Calculated properties

DFT-r2SCAN run on tetragonal Fe3Al2O2N (I-4m2, #119) finished: theoretical energy band gap = 0.00 eV
DFT-HSE06 run on hexagonal Y6BeC5 (P63/mcm, #193) finished: theoretical energy band gap = 0.00 eV